DFT results

With HSE06, we obtain for HfTaRh6 in P4/mmm a theoretical energy gap of 0.00 eV.

Calculations on Ga3InO6 in Cm, monoclinic with evGW0@PBEsol yield a theoretical energy gap of 3.87 eV. Experiment gives (In0.25Ga0.75)2O3 (alloy) a band gap of 4.55 eV (PLD film).